DFT-LDA gives tetragonal (P42/nmc) ZrO2 with Y on 3.12% of the cation sites and Ta on 3.12% of the cation sites (stress-free, one quasi-random Zr30YTaO64 cell) (remark: the same calculation in r2SCAN+rVV10 missed its lab check) a total energy relative to the ferroelectric orthorhombic phase (Pca21) of 8.3 meV per formula unit.
HSE06 hybrid DFT predicts that the N_O-Si_In associate in bixbyite In2O3 (charge +1, spin 1/2, on the In site with 6 O at a mean 2.19 Å, about C1 symmetry, nucleus: N with 3 In at 2.08 to 2.14 Å, part of the defect and with the most spin) (remark: this charge is never the stable one) has a ¹⁴N isotropic hyperfine coupling constant of 30.5 MHz, a ¹⁴N anisotropic hyperfine constant b (A∥ = a + 2b) of 40.3 MHz, a ¹⁴N nuclear quadrupole coupling constant of 4.35 MHz, a ηQ of 0.02, an atomic spin population (Voronoi partitioning) of 0.910 electrons and a s-orbital spin population in the atom's PAW sphere of 0.022 electrons.
ωB97M-V with measured sublimation enthalpies gives the reaction Rh(EtCp)(cod)(g) + 15 NH3(g) → Rh(s) + 15 HCN(g) + 51/2 H2(g) (cod: 1,5-cyclooctadiene) (remark: this method missed its lab check) a reaction enthalpy at 298 K of 27.80 eV.
r2SCAN meta-GGA gives an O atom (bonded to 3 In; to 3 In and 1 Zn without the defect; 2.99 Å from the defect) at an O vacancy holding one H (charge -1; as H on metal; the missing O was bonded to 4 In; nearest metals In at 1.9 Å, In at 2.2 Å, In at 2.3 Å, In at 2.7 Å and Zn at 2.9 Å) in amorphous In-Zn-O with In:Zn = 1:2 (remark: such values missed their lab check; a learned potential made the glass; it may ionize in a larger cell; metals trap two of the electrons, and in HSE06 such forms are almost never as stable as charge +1) a ¹⁷O quadrupole coupling C_Q (eQV_zz/h) of 2.76 MHz and an asymmetry parameter η of the electric field gradient tensor of 0.34.
r2SCAN meta-GGA gives a Ga atom (bonded to 4 O; to 5 O without the defect; 2.09 Å from the defect) at an O vacancy (charge 0; the missing O was bonded to 1 In, 2 Ga and 1 Zn; nearest metals Ga at 1.6 Å, In at 1.7 Å, Ga at 2.1 Å, Zn at 2.5 Å and Zn at 3.6 Å) in amorphous multicomponent oxide with In, Ga and Zn cations in a mole ratio of 1:2:1 (remark: not checked against measurements; a learned potential made the glass; with the core hole its sign may differ) an initial-state Ga 1s core-level binding energy shift relative to the Ga average in the defect-free film of 0.26 eV and an initial-state Ga 1s core-level binding energy shift relative to the same atom in the defect-free structure of 0.35 eV.
r2SCAN meta-GGA gives an O atom (bonded to 2 In and 2 Zn; 3.59 Å from the defect) at interstitial H (charge +1; as a hydroxyl; nearest metals Zn at 2.3 Å, Zn at 2.6 Å, In at 2.6 Å, In at 2.6 Å and Ga at 2.8 Å) in amorphous In-Ga-Zn oxide (In:Ga:Zn = 5:1:3) (remark: such values missed their lab check; a learned potential made the glass) a ¹⁷O quadrupole coupling C_Q (eQV_zz/h) of -2.26 MHz and an asymmetry parameter η of the electric field gradient tensor of 0.69.
r2SCAN+rVV10 predicts that a shorted capacitor of polar (Pca21) Hf0.5Zr0.5O2 (111) between Cr(111) electrodes (6 cation planes thick, ordered alloy, bcc Cr strained to fit the film, abrupt single-domain model, polarization counted from cubic fluorite, planes counted from the interface that the polarization points away from) (remark: not checked against measurements; the electrode is strained by up to 6.0%) has a mean QTAIM charge of the cations in cation plane 1 of 2.53 e, a mean QTAIM charge of the cations in cation plane 2 of 2.67 e, a mean QTAIM charge of the cations in cation plane 3 of 2.67 e, a mean QTAIM charge of the cations in cation plane 4 of 2.67 e, a mean QTAIM charge of the cations in cation plane 5 of 2.67 e and a mean QTAIM charge of the cations in cation plane 6 of 2.43 e.
r2SCAN meta-GGA predicts that an H atom (neighbours Zn at 1.77 Å (which has 4 O), In at 1.94 Å (4 O), Zn at 1.95 Å (3 O); nearest O at 2.54 and 2.61 Å) at an O vacancy holding two H (charge +1; as two H on metals; the missing O was bonded to 2 In and 2 Zn; nearest metals Zn at 2.0 Å, In at 2.0 Å, Zn at 2.2 Å, In at 2.9 Å and Ga at 3.0 Å) in amorphous multicomponent oxide with In, Ga and Zn cations in a mole ratio of 1:1:4 (remark: a learned potential made the glass; the structure isn't a minimum in HSE06; this form is never the stable one in HSE06) has a s-orbital spin population in the atom's PAW sphere of 0.018 electrons.
RPBE//r2SCAN+rVV10 gives the reaction Zn* + GeCl4(g) → [1 Ge in Zn's place, with 2 Cl adsorbed]* + ZnCl2(g) at a top Zn atom (originally bonded to 3 O) on bare wurtzite ZnO(10-10) (1.34 nm² cell) (remark: not checked against measurements) a calculated reaction energy of the conversion reaction of -1.44 eV.
r2SCAN meta-GGA gives an O atom (of a hydroxyl; neighbours Ga at 1.94 Å (which has 4 O), Zn at 2.11 Å (4 O), In at 2.24 Å (6 O); H at 0.974 Å; 0.97 Å from the defect) at interstitial H (charge +1; as a hydroxyl; nearest metals Ga at 2.3 Å, Zn at 2.6 Å, In at 2.6 Å, Zn at 3.1 Å and Zn at 3.4 Å) in amorphous InGaZnO4 of low density (5.24 g/cm³) (remark: such values missed their lab check; a learned potential made the glass; the sign means little, as η is near 1) a ¹⁷O quadrupole coupling C_Q (eQV_zz/h) of -5.53 MHz and an asymmetry parameter η of the electric field gradient tensor of 0.90.
ωB97X-D3(BJ) predicts that gaseous InMeI (name: iodo(methyl)indium) has an In–C interatomic distance of 2.189 Å, an In–I interatomic distance of 2.667 Å and a C-In-I bond angle of 115 degrees.
r2SCAN ΔSCF gives amorphous Ga-Zn oxide (Ga:Zn = 2:1) (defect-free, quenched sample 1) (remark: such values missed their lab check; a learned potential made the glass) a shift of the average ΔBE (O 1s − Ga 2p) from its value in crystalline β-Ga2O3 of -0.11 eV and a change in mean BE(O 1s) − mean BE(Zn 2p) vs. crystalline ZnO of -0.08 eV.